Simulation summary

compound	space group	case	method	remark	result
CaLa$_{2}$Hg$_{3}$	P4/mmm	-	DFT (r2SCAN)	-	lowest zone-center optical phonon frequency (negative if imaginary) 41.65 1/cm
BaAg$_{2}$Br$_{8}$	I422	+2% [110] uniaxial strain	DFT (r2SCAN)	doubtful: it relaxed to a cell whose proportions differ from the given one's by over 8%	strain energy 0.846 meV/atom; applied uniaxial stress (σ > 0 for tension) 0.390 GPa
Zn$_{4}$OTe$_{2}$S	P$\bar{4}$2m	-	OFR2	-	average volume per atom 20.9 Å³/atom
TaVSn	Imma	-	DFT (r2SCAN)	-	formation energy per atom 0.12 eV per atom
As1 Cu1 Ga1 Zn4	P4/mmm	-	hybrid DFT (HSE06)	-	average volume per atom 16.5 Å³/atom
HfRuTiSi$_{2}$	I$\bar{4}$m2	-	HISS	-	lowest zone-center optical phonon frequency (negative if imaginary) 116.6 1/cm
LiAgTa$_{2}$O$_{6}$	R3	-	OFR2	-	formation energy per atom -2.41 eV per atom
PbZnSe$_{2}$	Cm	-	PET-OMAD-S (machine-learned potential)	-	formation energy per atom -0.46 eV per atom